Calculations on a sheet of GeSb2S2Te2 (R3m) (2 layers) with r2SCAN (remark: doubtful: the gap is so narrow that the bands may be crossed or inverted) yield a calculated direct gap E$_{g}$,dir of 0.185 eV. Calculations on niobium incorporated on the hafnium sublattice in AlHf (P4/mmm) (doped with 12.5% niobium) with r2SCAN yield a cell parameter a of 2.966 Å, a unit-cell parameter c of 4.156 Å, a doped-site bond distance d$_{avg}$, averaged over the 12 nearest neighbours of 2.932 Å and a relative change in volume per atom of -1.304 %. Calculations on NbP$_{2}$Ta (C2) with PET-OMat-S (machine-learned potential) yield a cell volume per atom of 16 Å3/atom. Calculations on CeNi2GaAs (Fmm2) with PBEsol yield a cell volume per atom of 16 Å3/atom. With PBE, we obtain for a (010)-oriented Ge$_{5}$STe$_{4}$ surface (Cm) (8.3-Å-thick slab) a surface energy per unit area of 0.2 J/m². With r2SCAN+rVV10, we obtain for a (11$\bar{2}$0)-oriented GeSeSnTe surface (R3m) (8.4-Å-thick slab) an electron affinity of 4.0 eV. Calculations on TaFe (Pm-3m) with RPBE yield a DOS within ~0.4 eV of E$_{F}$ of 0.812 states/eV per atom, a near-E$_{F}$ spin polarization of 56.33 %, a largest on-site spin moment of 1.267 Bohr magnetons and an enthalpy of mixing ΔH$_{mix}$ with respect to pure Im$\bar{3}$m tantalum and Im$\bar{3}$m iron of -156.7 meV atom⁻¹. With PBE, we obtain for an ultrathin sheet of iron(II) sulfide an electron work function of 4.9 eV. Calculations on AlGa$_{2}$InP$_{4}$ (Cm) with PBEsol (remark: doubtful: it includes the strain energy of another functional's geometry) yield a ΔH$_{mix}$ relative to InGa$_{3}$P$_{4}$ (Cm) and InAl$_{3}$P$_{4}$ (Cm) of 1.177 meV atom⁻¹. Calculations on a neutral Pb interstitial in matlockite (PbFCl) (P4/nmm) (24-atom cell) with RPBE (remark: doubtful) yield a calculated gap between the highest occupied and lowest unoccupied levels of 0.749 eV. With PBE, we obtain for a neutral aluminum vacancy (next to 7 Al and 5 Cu) in Al$_{4}$Cu$_{3}$ (C2/m) (calculated in a cell of 35 atoms) an average outward displacement of the defect's nearest neighbors of -0.040 Å and a max. displacement of host atoms of 0.269 Å. With PBE, we obtain for Al substituting for Cu (site 1 of 5) in MgCu5S6 (Cm) (10% Al) a cell parameter a of 14.05 Å, a unit-cell parameter b of 3.752 Å, a unit-cell parameter c of 8.966 Å, a doped-site bond distance d$_{avg}$, averaged over the 4 nearest neighbours of 2.295 Å and a relative change in volume per atom of 1.302 %. With r2SCAN, we obtain for the (110) surface of NiSi2 (Fm-3m) (11.4 Å film) a calculated bandgap energy of 0.0 eV. With PBE, we obtain for the (11-20) surface of delafossite PdCoO2 (R-3m) (7.2 Å film) a DOS within ~0.2 eV of E$_{F}$ of 0.539 states/eV per atom. Calculations on a neutral titanium vacancy in S$_{3}$SnTeTi (P3m1) (calculated in a cell of 24 atoms) with optB88-vdW yield a DOS within ~0.4 eV of E$_{F}$ of 0.192 states/eV per atom. With LDA, we obtain for a (100)-oriented monoclinic cobalt monogermanide surface (11.4-Å-thick slab) a DOS within ~0.2 eV of E$_{F}$ of 0.724 states/eV per atom. With PBE, we obtain for Cd$_{3}$CoS$_{4}$ (Amm2) a largest on-site spin moment of 2.340 Bohr magnetons. Calculations on CoFeO$_{6}$Sc$_{2}$ (R3) with PET-OMat-S (machine-learned potential) yield a single-crystal elastic constant C44 of 95.50 GPa and a highest Γ-point phonon frequency of the simulation cell of 633.3 cm⁻¹. With PBE, we obtain for a neutral zinc antisite on the silver site (next to 10 Ag and 2 Zn) in Ag$_{3}$Zn (Cmmm) (supercell of 32 atoms, under zinc-rich conditions) an energy of formation of -0.1 eV. With PBEsol, we obtain for a (110)-oriented AlMn$_{2}$Zn surface (P4/mmm) (3.8-Å-thick slab) an electron work function of 4.4 eV. Calculations on CuMgSe$_{2}$ (Pmn2$_{1}$) with PBEsol yield a DOS within ~0.2 eV of E$_{F}$ of 0.634 states/eV per atom. Calculations on a (100)-oriented body-centered tetragonal zinc oxide surface (5.6-Å-thick slab) with PBE0@PBE yield an IP of 7.2 eV. Measurements on ZnO (P63mc) find an ionisation energy of 7.92 eV. Calculations on Hg$_{2}$MgTe$_{4}$Zn (I$\bar{4}$) with PBE yield a hole eff. mass (directional harmonic avg.) of 0.132 mₑ. With revTPSS, we obtain for AsH$_{2}$O$_{10}$PZn$_{4}$ (P1) (remark: doubtful: it includes the strain energy of another functional's geometry) a ΔH$_{mix}$ relative to HZn$_{2}$PO$_{5}$ (P$\bar{1}$) and HZn$_{2}$AsO$_{5}$ (P$\bar{1}$) of 2.263 meV atom⁻¹. With PBE, we obtain for a (10$\bar{1}$1)-oriented AlCu$_{4}$ surface (R$\bar{3}$m) (9.2-Å-thick slab) a surface energy per unit area of 1.2 J/m². With r2SCAN, we obtain for a (11$\bar{2}$0)-oriented AlAs$_{2}$Ga surface (P3m1) (10.0-Å-thick slab) (remark: doubtful: it includes the strain energy of another functional's geometry) a surface energy per unit area of 0.7 J/m². Calculations on I substituting for Te (site 2 of 4) in SnGe4STe4 (Cm) (1 in 12) with r2SCAN+rVV10 yield a cell parameter a of 7.303 Å, a unit-cell parameter b of 4.141 Å, a unit-cell parameter c of 17.95 Å, a doped-site bond distance d$_{avg}$, averaged over the 3 nearest neighbours of 3.031 Å and a relative change in volume per atom of 0.682 %. With r2SCAN, we obtain for Al$_{2}$MgS$_{2}$Se$_{2}$ (I4$_{1}$md) a calculated largest eigenvalue gap in the neighborhood of the Fermi level of 2.245 eV and a calculated gap between the highest occupied and lowest unoccupied levels of 2.245 eV. With PBEsol, we obtain for N$_{4}$Nb$_{3}$Ta (P$\bar{6}$m2) an E$_{f}$ of -1.3 eV per atom. Calculations on a (010)-oriented arsenopyrite iron arsenic sulfide surface (8.4-Å-thick slab) with r2SCAN+rVV10 (remark: doubtful: it includes the strain energy of another functional's geometry) yield a surface energy per unit area of 1.6 J/m². With PBE, we obtain for InN$_{4}$Sc$_{2}$Y (C2/m) a cell parameter a of 10.96 Å, a unit-cell parameter b of 3.308 Å, a unit-cell parameter c of 5.678 Å, a volumetric mass density of 5.723 g/cm³, a mean distance to the closest neighbouring atom of 2.292 Å and an avg. distance from In to its 6 NNs of 2.387 Å. With PBE, we obtain for a (11-20) film of AlCu (about 10 Å thick) a DOS within ~0.2 eV of E$_{F}$ of 0.287 states/eV per atom.